Formula	Space group	Case	Method	Volume [Å³ per atom]
Cl6GaRu	No. 148	-3% (0001) biaxial strain	CHGNet 0.3.0 (machine-learned potential)	21.2